First-principles data

Compound	Space group	Case	Functional	Remark	Work function [eV]
SrCa2Zn2	I4/mmm	(100) surface, 7.4 Å film	r2SCAN	-	2.66
NbPtGe	P-6m2	(11-20) surface, 6.5 Å film	PBEsol	-	4.64
Al4Pd5Mg(101) surface	P4/mmm	8.9 Å thick film	r2SCAN+SOC	-	4.14
Sr6Sb3O2	-	(101) film, about 15 Å thick (on the ordered crystal's own axes), with N for the outermost O	HSE06	-	3.54
GaIn2As2Sb(10-10) surface	P-3m1	3.4 Å thick film	HSE06	-	4.38
Zr4GeC2As	P-6m2	(11-20) surface, 8.4 Å film	LDA	-	3.83
Ni5Rh4(100) surface	I4/mmm	15.5 Å thick film	PBEsol	-	4.52
BiPdMg4(001) surface	C2/c	10.5 Å thick film	TM	-	3.70
Ga6NiLa2(110) surface	Fm-3m	12.5 Å thick film	LDA	-	4.10
ZrTa2NbN4	P-6m2	(11-20) surface, 4.5 Å film	r2SCAN	-	4.02
Al2Ag2Y(110) surface	P4/nmm	8.5 Å thick film	PBEsol	-	4.18
TiMg(101) surface	P4/nmm	13.7 Å thick film	HSE06	-	3.58
PbSr2(010) surface	Pnma	10.9 Å thick film	PBEsol	doubtful	2.82
Ru3Cr(10-10) surface	P63/mmc	11.5 Å thick film	rev-vdW-DF2	-	5.03
Mo8NbTa2(001) surface	C2/m	13.7 Å thick film	r2SCAN+SOC	-	3.72
PtGeTe(100) surface	Pca21	12.5 Å thick film	rev-vdW-DF2	-	4.80
PdTaF6	-	Cl substituting for F (site 1 of 2) in a sheet, 1 in 24	PBEsol	-	6.05
Mn2As	-	(110) slab, thickness: approx. 8 Å	optPBE-vdW	doubtful	4.59
Nb2PdTe6	-	nanosheet	BEEF-vdW	-	4.91
Au4MgCa2Sr(10-10) surface	R-3m	7.2 Å thick film	HSE06	-	2.64
Ni3CoFe2(100) surface	Cmmm	6.9 Å thick film	PBEsol	-	4.74
Pd2Ca5(001) surface	C2/c	7.6 Å thick film	PBEsol	-	2.95
Ga3AuLa3Ge2(10-10) surface	P-62m	18.9 Å thick film	r2SCAN	-	2.48
Cr3N2	-	(0001) slab, thickness: approx. 7 Å	BLYP	-	5.34